Relaxed structures from a DFT study of the reaction SiHCl3* → SiCl3* + H* on Si-terminated Mo3Si(110) precovered with 8.9 C per nm²

They can include metastable forms and reference structures, such as a clean host or a free molecule. Learned potentials proposed many of the starting structures, and made any amorphous part.

A slab (C12Mo48Si24), relaxed in rev-vdW-DF2 with the first 32 atoms held:
84
Lattice="11.9807 0 0 -3.9936 11.2955 0 0 0 25" pbc="T T F"
Si 5.99 0 6
Si 9.984 1.412 6
Si 1.997 2.824 6
Si 5.99 4.236 6
Si -1.997 5.648 6
Si 1.997 7.06 6
Si 5.99 8.472 6
Si -1.997 9.884 6
Mo 0.499 0.706 6.865
Mo 3.494 0.706 6.865
Mo -0.499 3.53 6.865
Mo 8.486 3.53 6.865
Mo 4.493 6.354 6.865
Mo 7.488 6.354 6.865
Mo 0.499 9.178 6.865
Mo 3.494 9.178 6.865
Mo 7.987 0.706 7.729
Mo 5.99 2.118 7.729
Mo 3.994 3.53 7.729
Mo 1.997 4.942 7.729
Mo 0 6.354 7.729
Mo -1.997 7.766 7.729
Mo 7.987 9.178 7.729
Mo 5.99 10.589 7.729
Mo 1.498 2.118 8.594
Mo 10.483 2.118 8.594
Mo 6.489 4.942 8.594
Mo 9.485 4.942 8.594
Mo 2.496 7.766 8.594
Mo 5.491 7.766 8.594
Mo -1.498 10.589 8.594
Mo 1.498 10.589 8.594
Si 0.004 4.263 9.405
Si 4.001 5.643 9.415
Si 3.987 9.92 9.412
Si 7.967 11.294 9.403
Si 4.005 1.42 9.493
Si 7.932 2.795 9.452
Si 7.995 7.102 9.48
Si -0.059 8.394 9.451
Mo 9.389 0.675 10.368
Mo 6.522 0.77 10.435
Mo 2.545 3.567 10.362
Mo 1.446 6.262 10.374
Mo -2.555 9.21 10.354
Mo 6.44 9.289 10.365
Mo 5.458 3.535 10.486
Mo -1.48 6.416 10.538
Mo 10.033 3.465 11.001
Mo 8.032 4.886 11.014
Mo 2.035 9.069 10.983
Mo 0.038 10.472 11.04
Mo 0.029 2.058 11.068
Mo 4.043 7.735 11.079
Mo 1.967 0.599 11.207
Mo 6.05 6.391 11.21
Mo 4.54 1.784 12.097
Mo 0.365 4.646 12.063
Mo 4.158 10.47 12.118
C 10.166 1.561 12.199
Mo 3.424 5.152 12.155
C 2.213 7.168 12.188
Mo 8.497 7.833 12.195
Mo 7.275 10.832 12.18
Mo 8.076 2.206 12.405
C 5.406 4.596 12.386
Mo 0.05 7.777 12.418
C -2.826 10.056 12.479
C 6.484 0.981 12.638
Si 2.045 2.855 12.841
C -1.783 6.94 12.774
Si 5.865 8.601 12.885
Si 10.029 5.112 13.044
Si 1.752 10.6 13.002
C 8.365 4.237 13.069
C 2.808 1.247 13.228
C 6.818 7.074 13.237
C 0.15 9.737 13.223
Si 6.796 5.229 13.454
Si -1.393 10.729 13.469
C 1.95 4.575 13.552
C 5.762 10.301 13.599
Si 9.494 0.785 13.925
Si 1.506 6.332 13.859
